{"compound": "single interstitial Ni atom in a-Si4O5N2", "system": "for q = +2, averaged over cells with only the lowest-energy site of each counted", "method": "r2SCAN", "remark": "a learned potential made the glass", "QTAIM charge of Ni [e]": 1.09, "total magnetic moment [μB]": 2}
{"compound": "single interstitial Ni atom in a-Nb2O5", "system": "total charge +2, sample mean over the set of cells", "method": "r2SCAN", "remark": "a learned potential made the glass", "Bader charge of Ni in the initial state of the migration [e]": 1.33, "M_tot (initial state of migration) [μB]": 2, "closest-atom distance from Ni at the starting site for migration [Å]": 1.92, "E_strain of the glass (initial state of migration) [eV]": 1.90}
{"compound": "clean NiSi(010) surface (indexed in Pnma with b as the shortest axis)", "system": "surface Ni atom (bonded to 4 Si, and to 2 C of the adsorbate; 0.1 Å above the adsorbate-free surface's top heavy atom) beside intact adsorbed RuCp2, 0.89 nm⁻² coverage", "method": "r2SCAN on r2SCAN+rVV10 geometries", "remark": "the thin slab distorts; the surface is metastable, as it has a lower form; partly dissociated, with a bond stretched by over 18%", "Bader atomic charge q(Ni) in the electronic ground state [e]": -0.38, "Bader charge on Ni in the core-hole state, including the charge of the hole [e]": -0.01}
{"compound": "single Ni impurity atom in a borosilicate glass of composition four B to 15 Si", "system": "for q = 0, averaged over cells with only the lowest-energy site of each counted", "method": "r2SCAN", "remark": "the glass is a bond-switching model", "QTAIM charge of Ni [e]": 0.27, "total magnetic moment [μB]": 0.0}
{"compound": "TiSi", "space_group": "Pnma", "system": "Ni diffusing interstitially, a > c > b", "method": "r2SCAN", "Bader charge on Ni in the most stable configuration [e]": -1.02, "μ(Ni) in the lowest-energy state [μB]": 0, "relaxation volume in the lowest-energy state [Å³]": 13.5, "nearest nickel-titanium separation in the lowest-energy state [Å]": 2.26, "nearest nickel-silicon separation in the lowest-energy state [Å]": 2.30}